[PBEsol] wurtzite AlN alloyed with Ca and Zr at 12.5% and 12.5% of the cation sites, respectively, fully relaxed, single Al36Ca6Zr6N48 SQS (remark: the same calculation in r2SCAN+rVV10 missed its lab check): ε_xx^∞ (x ⊥ c) = 5.36, ε_zz^∞ (z ∥ c) = 5.63